PBEsol predicts that DyRuNi [Imma, no. 74] (-1.2% isotropic strain within the (100) plane) has a d_max from Ni to its first coordination shell of 2.563 Å and a lattice strain Δd/d0 of the (100) planes of 1.351 %. PBEsol predicts that Fe₂Co₅Ni₅ [C2/m, no. 12] (+0.5% isotropic strain within the (010) plane) has a d_max from Ni to its first coordination shell of 2.498 Å and a lattice strain Δd/d0 of the (010) planes of -0.586 %. r2SCAN predicts that Ti₂Pd₃NiGe₃ [Amm2, no. 38] has a d_max from Ni to its first coordination shell of 2.548 Å. r2SCAN predicts that VNi₂Si [P2₁/m, no. 11] (at p = 20 GPa) has a d_max from Ni to its first coordination shell of 2.649 Å and a ΔV/V of -7.522 %. r2SCAN gives Ni5In3 [Cmmm] (+0.8% biaxial strain in the (010) plane) a d_max from Ni to its first coordination shell of 2.825 Å and a lattice strain Δd/d0 of the (010) planes of -0.966 %. r2SCAN+rVV10 gives Ni₁₀SnSiSe₄ [Cmmm, no. 65] a d_max from Ni to its first coordination shell of 2.652 Å. r2SCAN gives NbW₃Ni₄Ge₄ [Pm, no. 6] (+1.5% isotropic strain within the (001) plane) a d_max from Ni to its first coordination shell of 2.407 Å and a lattice strain Δd/d0 of the (001) planes of -1.537 %. r2SCAN predicts that Fe4Co2PtNi3 [Amm2] has a d_max from Ni to its first coordination shell of 2.616 Å. PBEsol predicts that Co₆PtNi [C2/m, no. 12] (+1.2% [100] uniaxial strain) has a d_max from Ni to its first coordination shell of 2.524 Å and a mean transverse normal strain of -0.394 %. r2SCAN gives NiWSe₄ [P2/c, no. 13] (+0.75% [100] uniaxial strain) a d_max from Ni to its first coordination shell of 2.449 Å and a mean transverse normal strain of -0.307 %. PBEsol predicts that Co₂Ni₃Al₃ [Amm2, no. 38] (at p = 10 GPa) has a d_max from Ni to its first coordination shell of 2.898 Å and a ΔV/V of -4.623 %. r2SCAN gives SrCa₇Ni₄ [P1, no. 1] (+3% isotropic strain within the (100) plane) a d_max from Ni to its first coordination shell of 2.322 Å and a lattice strain Δd/d0 of the (100) planes of -1.876 %.